compound	system	functional	remark	E_seg relative to a substitutional site in bulk CuAl2 (negative if bound) [eV]
Mn replacing Al at the Σ5 (310) symmetric tilt boundary about [001] in the θ phase CuAl2	X_Al substitutional at the GB, distance to GB plane 2.3 Å, one X atom per 0.91 nm²	DFT (r2SCAN)	not checked against measurements	-0.06